With rev-vdW-DF2, we obtain for Ni(tmeda)Cl2 adsorbed on Al/Ni-terminated NiAl(110) precovered with 21.9 Ni per nm² (1.64 nm² cell, tmeda: tetramethylethylenediamine) (remark: the program warned about an electronic state; an adsorbed state may be short-lived) a d_min(Ni_ads-Ni_surf) of 2.70 angstrom, a nearest surface Ni distance from adsorbate Cl of 2.17 angstrom, a longest intra-adsorbate Ni-N bond length of 2.08 angstrom, a longest intra-adsorbate C-N bond length of 1.49 angstrom, an intramolecular C–C bond length of the adsorbed species of 1.51 angstrom and a longest intra-adsorbate Ni-Cl bond length of 2.27 angstrom.